Simulation summary

When Al-doped polar orthorhombic HfO2 (Pca2₁) with Al on 12.5% of cation sites and charge-compensating vacancies on 3.12% of O sites ((001) film at 0% biaxial strain, one quasi-random Hf28Al4O62 cell, single domain, axis 1 the long one and 3 along the polarization as counted from fluorite) is calculated with PBEsol (remark: not checked against measurements; a more distorted form of the stress-free polar phase is lower), the piezoelectric stress coefficient e33 is -2.34 C m⁻², the piezoelectric stress coefficient e31 is -2.28 C m⁻², the piezoelectric stress coefficient e32 is -1.72 C m⁻², the piezoelectric stress coefficient e15 is -0.22 C m⁻² and the piezoelectric stress coefficient e24 is 0.48 C m⁻².
We ran r2SCAN on a Ga atom (bonded to 4 O; 3.91 Å from the defect) at an O vacancy (charge 0; the missing O was bonded to 1 In, 1 Ga and 1 Zn; nearest metals Zn at 1.7 Å, In at 2.0 Å, Ga at 2.6 Å, Zn at 3.2 Å and Ga at 3.6 Å) in amorphous indium gallium zinc oxide with an atomic ratio of In:Ga:Zn = 1:3:2 (remark: such values missed their lab check; a learned potential made the glass; the sign means little, as η is near 1) and found that its nuclear quadrupole coupling constant C_Q of ⁷¹Ga is -11.4 MHz and its EFG tensor asymmetry is 0.94.
When interstitial Hf in diamond cubic Si in Fd-3m (charge +2, spin 1, about C3v symmetry) is calculated with r2SCAN on HSE06 geometries (remark: the ground state is unsure), the summed spin population Σρ(Hf) is 0.54 electrons and the summed spin population Σρ(Si) is 1.46 electrons.
We ran HSE06 on r2SCAN+rVV10 geometries on wurtzite Al0.67Sc0.33N with B on 16.7% of the cation sites ((0001) film at +1% biaxial strain, one quasi-random Al24Sc16B8N48 cell) (remark: this method missed its lab check) and found that its computed band-gap energy (counting any defect levels) is 3.2 eV.